Computed values

Compound	Symmetry	System	Theory	Remark	Result
SnTiO<sub>3</sub>	Amm2	-	MACE-MPA-0 (machine-learned potential)	-	lowest optical phonon at the zone centre (negative if imaginary) 24.58 cm⁻¹
Ni<sub>6</sub>IrCo	P4/mmm	-	r2SCAN-L	doubtful: it includes the strain energy of another functional's geometry	energy of formation 0.0 eV per atom
Ba2AuO2F	R-3m	-	PBEsol	-	elastic constant C33 43.15 GPa; elastic constant C44 11.14 GPa; Poisson's ratio (Hill average) 0.392; longitudinal speed of sound in a polycrystal 3.064 km/s; transverse speed of sound in a polycrystal 1.290 km/s; elastic Debye temperature 155.3 K
CaLaIrZn	Amm2	-	PBEsol	-	volume 24 Å³ per atom
Lu<sub>2</sub>Mo<sub>2</sub>C<sub>3</sub>	C2/m	+1.5% biaxial strain in the (001) plane	LDA	-	density of states within about 0.2 eV of the Fermi level 0.331 states/eV per atom
Cd<sub>6</sub>PbS<sub>3</sub>Te<sub>4</sub>	R3m	-	r2SCAN	-	calculated band gap 0.2 eV
Rb<sub>2</sub>PdNiH<sub>6</sub>	P-3m1	-	PBEsol	-	volume 15 Å³ per atom
InBi2	P6/mmm	-	r2SCAN+D3(BJ)	-	bulk modulus 48 GPa
CuMo<sub>8</sub>	I4/mmm	+0.5% uniaxial strain along [110]	PET-OMAD-S (machine-learned potential)	-	volume 15 Å³ per atom
La2ScFeO6	P-6m2	-	MS2	-	hole mass (harmonic mean over directions) 1.250 m_e; largest spin moment on one atom 4.034 μB
Sn<sub>2</sub>SeTe	Pmn2<sub>1</sub>	-	evGW@r2SCAN	-	calculated band gap 0.7 eV
Mg<sub>4</sub>PtPdGe<sub>2</sub>	P-6m2	-	PET-OMat-S (machine-learned potential)	-	volume 18 Å³ per atom